Simulation summary

thermally activated ALD of Ir on the (111) face of iridium by dosing (buta-1,3-diene)(cyclopentadienyl)iridium and then CH3OH, doses: 10 Pa for 2 s then 100 Pa for 10 s, with 5 s purges by a mean-field microkinetic model on optB88-vdW//rev-vdW-DF2 (worse than guessing on published processes) (remark: this model missed its lab check; the model has no sink for the precursor's carbon, so any that stays limits growth; no growth of Ir, with solid C favoured; that may be false, as this functional puts deposition too far uphill) -> net Ir growth per cycle at 100 °C 0.00 atoms/nm², net Ir growth per cycle at 200 °C 0.00 atoms/nm², net Ir growth per cycle at 300 °C 0.00 atoms/nm², net Ir growth per cycle at 400 °C 0.00 atoms/nm²